Simulation summary

Compound, Symmetry, Case, Functional, Result
Ag3Sn4, C2/m, 119Sn Mössbauer spectrum, r²SCAN, average isomer shift relative to CaSnO₃ or SnO₂ 2.57 mm/s
SrCa2MoN4, Pbca, -, r²SCAN, b-axis hole effective mass 5.3 mₑ; hole eff. mass (c direction) 6.0 mₑ; hole mass along the a-axis 7.9 mₑ